Calculated properties

When tetragonal Cu₈Co (100) (I4/mmm) (11.3 Å slab) is calculated with r2SCAN, the mean distance to the nearest neighbour is 2.479 Å, the distance between the film's outermost nuclei is 9.924 Å and the shortest distance between two atoms is 2.454 Å.
We ran r2SCAN on orthorhombic CoTa₅ (010) (Cmmm) (13.3 Å slab) and found that its mean distance to the nearest neighbour is 2.657 Å, its distance between the film's outermost nuclei is 11.09 Å and its shortest distance between two atoms is 2.514 Å.
When orthorhombic AlGaNP (110) (Pmc2₁) (15.2 Å slab) is calculated with HSE06, the mean distance to the nearest neighbour is 1.998 Å, the distance between the film's outermost nuclei is 13.99 Å and the shortest distance between two atoms is 1.765 Å.
We ran r2SCAN on tetragonal NiPd₂RuGe₂ (100) (P4₂/nmc) (3.7 Å slab) and found that its mean distance to the nearest neighbour is 2.437 Å, its distance between the film's outermost nuclei is 2.057 Å and its shortest distance between two atoms is 2.389 Å.
When honeycomb lithium iridate (010) (4.2 Å slab) is calculated with r2SCAN, the mean distance to the nearest neighbour is 1.897 Å, the distance between the film's outermost nuclei is 2.854 Å and the shortest distance between two atoms is 1.859 Å.
When tetragonal CuPdHfSi₂ (100) (I4̄m2) (7.5 Å slab) is calculated with r2SCAN, the mean distance to the nearest neighbour is 2.386 Å, the distance between the film's outermost nuclei is 5.660 Å and the shortest distance between two atoms is 2.244 Å.
When an isolated sheet of hexagonal iron germanium telluride (Fe₃GeTe₂) (P6₃/mmc) (layer count 1) is calculated with r2SCAN+D3(BJ), the mean distance to the nearest neighbour is 2.457 Å, the height between the outermost atoms is 5.231 Å and the lattice constant a is 4.033 Å.
When rhombohedral Al₂Cu₄AgNi (112̄0) (R3m) (4.1 Å slab) is calculated with r2SCAN, the mean distance to the nearest neighbour is 2.433 Å, the distance between the film's outermost nuclei is 2.542 Å and the shortest distance between two atoms is 2.333 Å.
When rhombohedral HgCaI₂ (112̄0) (R3̄m) (15.4 Å slab) is calculated with HSE06, the mean distance to the nearest neighbour is 3.246 Å, the distance between the film's outermost nuclei is 13.90 Å and the shortest distance between two atoms is 2.973 Å.
When a (010) surface slab of Co₂IrW (~9 Å thick ({10-10} of the parent hexagonal lattice), outermost Ir replaced by Ni) is calculated with PBEsol, the mean distance to the nearest neighbour is 2.438 Å, the height between the outermost atoms is 7.025 Å and the distance from a replaced site to the nearest atom of the rest of the film is 2.404 Å.
When rhombohedral ZrHf₃C₂N₂ (112̄0) (R3m) (6.5 Å slab) is calculated with r2SCAN, the mean distance to the nearest neighbour is 2.130 Å, the distance between the film's outermost nuclei is 4.872 Å and the shortest distance between two atoms is 2.093 Å.
We ran PBEsol on the (101) surface of MgZr3Co2 (P4/mmm) (8.8 Å film) and found that its mean distance to the nearest neighbour is 2.640 Å, its distance between the film's outermost nuclei is 7.321 Å and its shortest distance between two atoms is 2.481 Å.